First-principles data

At the PBE level, the Ir-Co-Cu-Al compound IrCo₂CuAl₂ in No. 115 (remark: doubtful: it includes the strain energy of another functional's geometry) shows an E_form of 0.10 eV atom⁻¹.
At the PBE level, ordered Ba₀.₅Sr₀.₅ZrO₃ in No. 63 shows an E_form of -3.31 eV atom⁻¹.
According to PBE, the calcium cobalt boride Ca₄Co₁₃B₄ in No. 65 has an E_form of 0.11 eV atom⁻¹.
According to r²SCAN+rVV10, TaMoS2Te2 in P3m1 (remark: doubtful: it includes the strain energy of another functional's geometry) has an E_form of -0.69 eV atom⁻¹.